DFT results

wurtzite AlN (space group P6_3mc, No. 186), B atom occupying a N lattice site (B_N), charge +4, B relaxed off the site, like an interstitial beside a vacancy, no free-carrier scattering, 1e20 defects/cm³, averaged over directions / r2SCAN + T-matrix and Boltzmann transport (remark: this method missed its lab check on dopants that give free carriers) / lattice thermal conductivity at 300 K (with only the defect's mass change) 342 W/(m K)
cubic InP (space group F-43m, No. 216), Na atom occupying an In lattice site (Na_In), charge -2, no free-carrier scattering, 1e20 defects/cm³ / HSE06 (partly with r2SCAN force constants) + T-matrix and Boltzmann transport (remark: the same calculation in r2SCAN missed its lab check on dopants that give free carriers; the defect's scattering is probably a little low) / lattice thermal conductivity at 300 K (free paths limited by boundaries to 20 nm) 3.55 W/(m K) / lattice thermal conductivity at 300 K (free paths limited by boundaries to 100 nm) 7.04 W/(m K) / lattice thermal conductivity at 300 K (free paths limited by boundaries to 1000 nm) 12.2 W/(m K)
zinc-blende GaAs, Ag atom occupying a Ga lattice site (Ag_Ga), charge -2, no free-carrier scattering, 1e20 defects/cm³ / r2SCAN + T-matrix and Boltzmann transport (remark: this method missed its lab check on dopants that give free carriers) / lattice thermal conductivity at 300 K (with only the defect's mass change) 37.6 W/(m K)
wurtzite GaN, Co atom occupying a Ga lattice site (Co_Ga), charge -1, 3 unpaired electrons, no free-carrier scattering, 1e20 defects/cm³, averaged over directions / PBEsol (partly with r2SCAN force constants) + T-matrix and Boltzmann transport (remark: the same calculation in r2SCAN missed its lab check on dopants that give free carriers; the defect's scattering is probably a little low; leaves out scattering by the defect's spin or reorientation) / lattice thermal conductivity at 300 K (with only the defect's force-constant change) 160 W/(m K)
4H-SiC, Al atom occupying a C lattice site (Al_C), 4H polytype, hexagonal (h) C site, charge -1, no free-carrier scattering, 1e20 defects/cm³ / r2SCAN + T-matrix and Boltzmann transport (remark: this method missed its lab check on dopants that give free carriers; the defect's scattering is probably a little low) / lattice thermal conductivity at 300 K (perpendicular to c) 214 W/(m K) / lattice thermal conductivity at 300 K (along c) 195 W/(m K)
zinc-blende AlP (space group F-43m, No. 216), Si atom occupying a P lattice site (Si_P), charge -1, no free-carrier scattering, 1e20 defects/cm³ / PBEsol (partly with r2SCAN force constants) + T-matrix and Boltzmann transport (remark: the same calculation in r2SCAN missed its lab check on dopants that give free carriers; the defect's scattering is probably a little low; the change in the bonds probably reaches beyond the atoms calculated) / lattice thermal conductivity at 300 K (free paths limited by boundaries to 20 nm) 11.0 W/(m K) / lattice thermal conductivity at 300 K (free paths limited by boundaries to 100 nm) 24.7 W/(m K) / lattice thermal conductivity at 300 K (free paths limited by boundaries to 1000 nm) 48.8 W/(m K)
C (space group Fd-3m), Pt on C's site, charge +1, 1 unpaired electron, no free-carrier scattering / HSE06 (partly with r2SCAN force constants) + T-matrix and Boltzmann transport (remark: the same calculation in r2SCAN missed its lab check on dopants that give free carriers; leaves out scattering by the defect's spin or reorientation; rough, as it's largely extrapolated to long waves; rough, as its electronic state depends on the k-points; the force constants are rough) / lattice thermal conductivity at 300 K (1e21 defects/cm³) 65.5 W/(m K)
sapphire (Al2O3), Ga atom occupying an Al lattice site (Ga_Al), neutral, averaged over directions / PBEsol (partly with r2SCAN force constants) + T-matrix and Boltzmann transport (remark: the same calculation in r2SCAN missed its lab check) / lattice thermal conductivity at 300 K (1e17 defects/cm³) 36.5 W/(m K) / lattice thermal conductivity at 300 K (1e18 defects/cm³) 36.4 W/(m K) / lattice thermal conductivity at 300 K (1e19 defects/cm³) 35.7 W/(m K) / lattice thermal conductivity at 300 K (1e20 defects/cm³) 31.2 W/(m K) / lattice thermal conductivity at 300 K (1e21 defects/cm³) 20.0 W/(m K)
β-Ga2O3 (space group C2/m, No. 12), F at an interstitial site (F_i), charge -1, no free-carrier scattering, 1e20 defects/cm³, averaged over directions / PBEsol (partly with r2SCAN force constants) + T-matrix and Boltzmann transport (remark: the same calculation in r2SCAN missed its lab check on dopants that give free carriers; the defect's scattering is probably a little low) / lattice thermal conductivity at 300 K (free paths limited by boundaries to 20 nm) 5.09 W/(m K) / lattice thermal conductivity at 300 K (free paths limited by boundaries to 100 nm) 8.04 W/(m K) / lattice thermal conductivity at 300 K (free paths limited by boundaries to 1000 nm) 12.1 W/(m K)
bixbyite In2O3 (space group Ia-3, No. 206), W atom occupying an In lattice site (W_In), C2-symmetric In site, charge +3, no free-carrier scattering / HSE06 (partly with r2SCAN force constants) + T-matrix and Boltzmann transport (remark: the same calculation in r2SCAN missed its lab check on dopants that give free carriers; the defect's scattering is probably a little low) / lattice thermal conductivity at 300 K (1e17 defects/cm³) 12.8 W/(m K) / lattice thermal conductivity at 300 K (1e18 defects/cm³) 12.7 W/(m K) / lattice thermal conductivity at 300 K (1e19 defects/cm³) 12.3 W/(m K) / lattice thermal conductivity at 300 K (1e20 defects/cm³) 10.0 W/(m K) / lattice thermal conductivity at 300 K (1e21 defects/cm³) 5.69 W/(m K)
ZnInGaO₄ (space group R3m), boron at the zinc position, ordered host, defect charge +1, defect density 1E20/cm³, carrier scattering of phonons omitted, direction-averaged / PBEsol (partly with r2SCAN force constants) + T-matrix and Boltzmann transport (remark: the same calculation in r2SCAN missed its lab check on dopants that give free carriers; the defect's scattering is probably a little low; the real, disordered material conducts heat much less well) / lattice thermal conductivity at 300 K (with only the defect's force-constant change) 18.9 W/(m K)
cubic BN, Fe atom occupying a B lattice site (Fe_B), neutral, 5 unpaired electrons, 1e20 defects/cm³ / HSE06 (partly with r2SCAN force constants) + T-matrix and Boltzmann transport (remark: the same calculation in r2SCAN missed its lab check; leaves out scattering by the defect's spin or reorientation) / lattice thermal conductivity at 300 K (free paths limited by boundaries to 20 nm) 57.4 W/(m K) / lattice thermal conductivity at 300 K (free paths limited by boundaries to 100 nm) 138 W/(m K) / lattice thermal conductivity at 300 K (free paths limited by boundaries to 1000 nm) 235 W/(m K)
beta-Si3N4 (space group P6_3/m, No. 176), H at an interstitial site (H_i), charge +1, no free-carrier scattering, 1e20 defects/cm³ / HSE06 (partly with r2SCAN force constants) + T-matrix and Boltzmann transport (remark: the same calculation in r2SCAN missed its lab check on dopants that give free carriers; the defect's scattering is probably a little low; this method makes the pure crystal's conductivity far too high) / lattice thermal conductivity at 300 K (perpendicular to c) 127 W/(m K) / lattice thermal conductivity at 300 K (along c) 276 W/(m K)
zinc-blende BP, Li at an interstitial site (Li_i), charge +1, no free-carrier scattering / PBEsol (partly with r2SCAN force constants) + T-matrix and Boltzmann transport (remark: the same calculation in r2SCAN missed its lab check on dopants that give free carriers) / lattice thermal conductivity at 300 K (1e17 defects/cm³) 495 W/(m K) / lattice thermal conductivity at 300 K (1e18 defects/cm³) 493 W/(m K) / lattice thermal conductivity at 300 K (1e19 defects/cm³) 476 W/(m K) / lattice thermal conductivity at 300 K (1e20 defects/cm³) 378 W/(m K) / lattice thermal conductivity at 300 K (1e21 defects/cm³) 200 W/(m K)
c-Si, Pt at an interstitial site (Pt_i), neutral, 1e20 defects/cm³ / r2SCAN + T-matrix and Boltzmann transport (remark: this method missed its lab check; rough, as an atom is too loosely held to be harmonic) / lattice thermal conductivity at 300 K (free paths limited by boundaries to 20 nm) 12.5 W/(m K) / lattice thermal conductivity at 300 K (free paths limited by boundaries to 100 nm) 22.6 W/(m K) / lattice thermal conductivity at 300 K (free paths limited by boundaries to 1000 nm) 31.7 W/(m K)
zincite (ZnO), Li at an interstitial site (Li_i), charge +1, no free-carrier scattering, 1e20 defects/cm³, averaged over directions / HSE06 (partly with r2SCAN force constants) + T-matrix and Boltzmann transport (remark: the same calculation in r2SCAN missed its lab check on dopants that give free carriers; the defect's scattering is probably a little low) / lattice thermal conductivity at 300 K (free paths limited by boundaries to 20 nm) 9.23 W/(m K) / lattice thermal conductivity at 300 K (free paths limited by boundaries to 100 nm) 17.4 W/(m K) / lattice thermal conductivity at 300 K (free paths limited by boundaries to 1000 nm) 29.8 W/(m K)
zinc-blende GeSi (space group F-43m, No. 216), C atom occupying a Ge lattice site (C_Ge), ordered model, neutral, 1e20 defects/cm³ / PBEsol (partly with r2SCAN force constants) + T-matrix and Boltzmann transport (remark: the same calculation in r2SCAN missed its lab check; the real, disordered material conducts heat much less well) / lattice thermal conductivity at 300 K (free paths limited by boundaries to 20 nm) 7.10 W/(m K) / lattice thermal conductivity at 300 K (free paths limited by boundaries to 100 nm) 15.2 W/(m K) / lattice thermal conductivity at 300 K (free paths limited by boundaries to 1000 nm) 33.4 W/(m K)
zinc-blende GaP (space group F-43m), La on Ga's site, neutral, 1e20 defects/cm³ / HSE06 (partly with r2SCAN force constants) + T-matrix and Boltzmann transport (remark: the same calculation in r2SCAN missed its lab check; from a small supercell, whose images affect the defect strongly) / lattice thermal conductivity at 300 K (with only the defect's mass change) 50.8 W/(m K) / lattice thermal conductivity at 300 K (with only the defect's force-constant change) 31.5 W/(m K)
MgO (space group Fm-3m, No. 225), Ag atom occupying a Mg lattice site (Ag_Mg), charge -1, no free-carrier scattering, 1e20 defects/cm³ / PBEsol (partly with r2SCAN force constants) + T-matrix and Boltzmann transport (remark: the same calculation in r2SCAN missed its lab check on dopants that give free carriers; the defect's scattering is probably a little low) / lattice thermal conductivity at 300 K (free paths limited by boundaries to 20 nm) 16.9 W/(m K) / lattice thermal conductivity at 300 K (free paths limited by boundaries to 100 nm) 25.9 W/(m K) / lattice thermal conductivity at 300 K (free paths limited by boundaries to 1000 nm) 33.1 W/(m K)